compound; symmetry; system; theory; remark; result
Li-Mg-Au-Sn compound LiMgAuSn; F4̄3m; r2SCAN structure; r²SCAN with spin–orbit coupling; the lattice has imaginary phonons at 295 K in one or more functionals; "ballistic conductance per area (across the (001) plane) 0.213 ×10¹⁵ S/m²; ballistic conductance per area (across the (110) plane) 0.218 ×10¹⁵ S/m²; ballistic conductance per area (across the (111) plane) 0.223 ×10¹⁵ S/m²"
zinc-blende InSb; F-43m; interstitial Ta; r²SCAN+rVV10; "the spin is unsure; a lower state may be missing"; "unpaired electrons (charge +2) 3; local moment on the Ta atom (charge +2, in its PAW sphere) 1.67 μB"
a-InGaZnO₄ with surface OH (rearranged structure) after OH → F exchange at 3.4 sites/nm²; -; reaction OH(surface) + HF(g) → F(surface) + H2O(g), 1.16 nm² cell; HSE06//r²SCAN+rVV10; "not checked against measurements; one patch of a glass that a learned potential made"; "mean reaction energy (from zero up to this coverage) -0.28 eV; mean reaction energy (from 1.7 per nm² up to this coverage) -0.14 eV"
hydrogen–sodium neutral-atom pair in isolation; -; lowest electronic state found, head-on collision, by centre-of-mass energy; scalar-relativistic Hartree-Fock; not checked against measurements; "distance of closest approach (at 1 eV) 1.299 Å; distance of closest approach (at 3 eV) 1.130 Å; distance of closest approach (at 10 eV) 0.833 Å; distance of closest approach (at 30 eV) 0.527 Å; distance of closest approach (at 100 eV) 0.3246 Å; distance of closest approach (at 300 eV) 0.1964 Å"